GaAl2P3 [Cc] was studied in r2SCAN with the gap of HSE06, with independent particles, where its highest principal refractive index at 532 nm equals 3.05.